PBEsol on HSE06 geometries predicts that a pair made of a Li dopant on a Ga site and an O vacancy in β-Ga2O3 (charge -1, spin 1/2, on the O site with 3 Ga at a mean 1.91 Å and the Ga site with 6 O at a mean 2.00 Å, about C1 symmetry, nucleus: O with 3 Ga at 1.84 to 1.94 Å, 1.86 Å from the atom with the most spin) (remark: this charge is never the stable one) has a ¹⁷O hyperfine coupling (A_xx + A_yy + A_zz)/3 of -52.1 MHz, a uniaxial hyperfine constant b of the oxygen-17 nucleus (A∥ = a + 2b) of -11.4 MHz, a ¹⁷O quadrupole coupling constant of 6.55 MHz and a ∫(ρ↑ − ρ↓) dV over the atom's Voronoi cell of 0.073 electrons.